Computed values

Zr<sub>4</sub>Mo<sub>3</sub>Re<sub>3</sub>Tc<sub>2</sub> in P-6m2; r²SCAN; magnetic moment per atom 0.00 μ_B/atom
hcp Co in P63/mmc; r²SCAN; magnetic moment per atom 1.75 μ_B/atom [measured: saturation moment per atom = 1.73 μB (bulk value)]
Zr<sub>2</sub>Nb<sub>2</sub>In in P4/nmm; r²SCAN; magnetic moment per atom 0.00 μ_B/atom
TiFeRhAl in P4/nmm; r²SCAN; magnetic moment per atom 0.00 μ_B/atom
MgAg<sub>6</sub>Cd in Fm-3m; r²SCAN; magnetic moment per atom 0.00 μ_B/atom
Sr<sub>6</sub>V<sub>5</sub>C<sub>5</sub>F<sub>12</sub> in P-4m2; r²SCAN; magnetic moment per atom 0.00 μ_B/atom
Co<sub>2</sub>PdSn<sub>4</sub> in R-3m; GGA-PBEsol; magnetic moment per atom 0.00 μ_B/atom
Ti<sub>3</sub>NbC<sub>2</sub>N<sub>2</sub> in P4/mmm; r²SCAN; magnetic moment per atom 0.00 μ_B/atom
Li<sub>3</sub>Zr<sub>3</sub>TiNi<sub>4</sub>In<sub>3</sub>Pb in Cm; HSE; magnetic moment per atom 0.00 μ_B/atom
Zn4GaAl7 in P3m1; r²SCAN; magnetic moment per atom 0.00 μ_B/atom
Tl<sub>2</sub>Nb<sub>2</sub>O<sub>7</sub> in I2<sub>1</sub>2<sub>1</sub>2<sub>1</sub>; SCAN; magnetic moment per atom 0.00 μ_B/atom
ZnCoS<sub>2</sub> in P-4m2; r²SCAN; magnetic moment per atom 0.00 μ_B/atom
K2MgH4 in I4/mmm; HSE; magnetic moment per atom 0.00 μ_B/atom
PbLaSn<sub>2</sub>SiP<sub>3</sub>S<sub>12</sub> in P1; r²SCAN; magnetic moment per atom 0.00 μ_B/atom
bismuth nickelate (BiNiO<sub>3</sub>) in P2<sub>1</sub>/c; r²SCAN; magnetic moment per atom 0.00 μ_B/atom
ζ-Ta<sub>4</sub>C<sub>3</sub>; r²SCAN; magnetic moment per atom 0.00 μ_B/atom
CuPt3O4 in Cmmm; r2SCAN+rVV10 (remark: the magnetic order is undecided); magnetic moment per atom 0.07 μ_B/atom
LuHfN<sub>2</sub> in P4/mmm; r²SCAN; magnetic moment per atom 0.00 μ_B/atom
SrBiO<sub>3</sub> in P2<sub>1</sub>/c; HSE; magnetic moment per atom 0.00 μ_B/atom
(B<sub>4</sub>P<sub>5</sub>H<sub>20</sub>)(BF<sub>4</sub>) in P1; r²SCAN; magnetic moment per atom 0.00 μ_B/atom
KTaSb2O6 in Pc; r²SCAN; magnetic moment per atom 0.00 μ_B/atom
Pt<sub>6</sub>GaAl in Fm-3m; r²SCAN; magnetic moment per atom 0.00 μ_B/atom
Hf<sub>5</sub>PtBi<sub>2</sub> in I4/mcm; r2SCAN+rVV10 (remark: the magnetic order is undecided); magnetic moment per atom 0.12 μ_B/atom
KNiF5 in Pna21; r²SCAN; magnetic moment per atom 0.00 μ_B/atom